DFT results

RPBE run on rutile VO2, (001) face, 5.7 Å thick film finished: density of states within about 0.2 eV of the Fermi level = 0.493 states/eV per atom, spin polarisation near the Fermi level = 99.78 %, largest spin moment on one atom = 1.139 μB
DFT-PBEsol run on ThCo2Si2 (I4/mmm), (100) surface, 4.0 Å film finished: density of states within about 0.2 eV of the Fermi level = 0.539 states/eV per atom, largest spin moment on one atom = 0.000 μB